formula & symmetry & functional & remark & result \\
\hline
FrMn2P6O18 & C2/m & DFT-HSE06 & - & largest unsigned sphere-projected magnetic moment among manganese sites 3.85 μB \\
Sm$_{5}$Ru$_{2}$O$_{12}$ & C2/m & DFT-HSE06 & 4f levels left out & calculated bandgap energy 2.1 eV \\
C$_{13}$H$_{15}$NO$_{3}$ & Cc & r2SCAN with spin–orbit coupling & - & valence-band spin splitting Δ$_{v}$ 0.00 meV; energy separation of the spin-split conduction bands 0.00 meV \\
CuTi$_{3}$V$_{2}$(PO$_{4}$)$_{6}$ & P1 & r2SCAN+U & - & electron effective mass m* 34.00 m_0 \\
Ba$_{2}$Ni$_{5}$Sn$_{4}$ & C2/m & DFT-r2SCAN & - & g(E$_{F}$) 0.61 per eV per atom \\
Sc$_{2}$Mn$_{12}$P$_{7}$ & P$\bar{6}$ & DFT-r2SCAN & - & average QTAIM atomic volume of Sc 10.5 Å^3; average QTAIM atomic volume of Mn 11.0 Å^3; average QTAIM atomic volume of P 17.4 Å^3 \\
BiSe$_{2}$ & C2/m & r2SCAN with spin–orbit coupling & - & valence-band spin splitting Δ$_{v}$ 0.00 meV; linear spin-splitting coefficient for holes 0.00 eV Å; energy separation of the spin-split conduction bands 0.00 meV; CB spin-splitting coefficient α 0.00 eV Å \\
MgZn$_{2}$Mn$_{3}$O$_{8}$ & P1 & r2SCAN+U & - & average QTAIM atomic volume of Mg 4.5 Å^3; average QTAIM atomic volume of Zn 10.0 Å^3; average QTAIM atomic volume of Mn 7.7 Å^3; average QTAIM atomic volume of O 12.2 Å^3 \\